Calculated properties

PuCuAgS3 (space group P-1) was studied in r2SCAN meta-GGA, where its states at Fermi level with spin-orbit coupling equals 0.37 per eV per atom. IrFeB (space group Fdd2) was studied in r2SCAN meta-GGA, where its states at Fermi level with spin-orbit coupling equals 0.45 per eV per atom and its cohesive energy with spin-orbit coupling equals 5.91 eV/atom. PtNbTa (space group Fmm2) was studied in r2SCAN meta-GGA, where its states at Fermi level with spin-orbit coupling equals 0.78 per eV per atom and its cohesive energy with spin-orbit coupling equals 6.80 eV/atom. Within r2SCAN meta-GGA, ZnNb3Ta4 (space group P4/mmm) is found to have a states at Fermi level with spin-orbit coupling of 1.11 per eV per atom and a cohesive energy with spin-orbit coupling of 6.32 eV/atom.